compound; space group; system; theory; remark; CBM effective mass [m_e]
AlYN2; No. 156; -; GGA-PBEsol; -; 0.25
LaTeCl; No. 129; -1.2% uniaxial strain along [110]; GGA-PBEsol; -; 0.39
Nb2NaKO6; No. 160; -; GGA-PBEsol; doubtful; 0.81
SnTi2Ba3O9; No. 123; +1.6% biaxial strain in the (100) plane; GGA-PBE; -; 0.68
MoWS2Se2; P-6m2; -; DFT-LDA; -; 0.49
Ruddlesden-Popper ZrSr2O4; -; -; r²SCAN; doubtful; 0.54
cubic CsGeCl3; -; -; TASK; -; 0.19
Ga2InAlO6; No. 146; -; GGA-PBEsol; -; 0.25
Hf2AlCsS5O; No. 38; -; GGA-PBE; doubtful; 0.65
Ti2LaKO6; No. 38; -; PBEsol+U; -; 1.11
SnHfPb2O6; No. 25; on the lattice of Pb2TiSnO6; GGA-PBE; -; 0.31
TiBaO2S; No. 123; on the lattice of PbTiO2S; GGA-PBE; -; 0.43